Simulation summary

PtSe2 (R-3m) | r²SCAN + SOC (remark: The undoped crystal's own electrons and holes change the coefficient by 10 μV/K or more up to 10¹⁹ per cm³ at 600 K and up to 10²⁰ at 900 K, and the second set's often at heavier doping and lower temperature too. Those values, of which some even have their sign reversed, hang on the gap, and on giving electrons and holes the same relaxation time. r2SCAN usually makes a gap too narrow. HSE06 gives these bands a gap of 0.76 eV) | Seebeck coefficient along c at zero doping and T = 300 K -123 μV K⁻¹
PrTeCl (P4/nmm), holes | r²SCAN + SOC (remark: The undoped crystal's own electrons and holes change the coefficient by 10 μV/K or more up to 10¹⁸ per cm³ at 600 K and up to 10¹⁹ at 900 K, and the second set's often at heavier doping and lower temperature too. Those values hang on the gap, and on giving electrons and holes the same relaxation time. r2SCAN usually makes a gap too narrow. In the DFT code and without spin-orbit coupling, HSE06 gives these bands a gap of 1.01 eV) | absolute Seebeck coefficient S(T = 900 K) at doping level N = 1e+18 cm⁻³ 13 μV K⁻¹
CaFe2Ga2C (P4/mmm) | r²SCAN + SOC | magnetic anisotropy energy density 0.062 MJ/m³ | anisotropy energy E_ani 0.017 meV per magnetic atom
Zr6MnGa2 (P-62m) | r²SCAN + SOC | local orbital moment on Mn for spin quantisation along the a axis -0.003 Bohr magnetons | μ_orb of Mn (spins ∥ c) -0.006 Bohr magnetons
VFe4Co (P4/mmm) | r²SCAN + SOC | magnetic anisotropy energy density -0.67 MJ/m³ | anisotropy energy E_ani -0.049 meV per magnetic atom
GeV4Se4S4 (F-43m) | r²SCAN + SOC | local orbital moment on Se for spin quantisation along the a axis 0.007 Bohr magnetons | Se orbital moment for magnetization along the b axis 0.010 Bohr magnetons
SrCuP2 (Fmm2) | DFT (r2SCAN) | visible light transmittance of a 10 nm film 54 %
Ag2AuZn8 (C2/m) | DFT (r2SCAN) | principal component of the electric field gradient at the gold site 25.8 ×10²¹ V/m² | gold electric field gradient (EFG) asymmetry parameter 0.49 | Au NQCC (absolute value) 341 MHz | highest NQR transition frequency for Au 177 MHz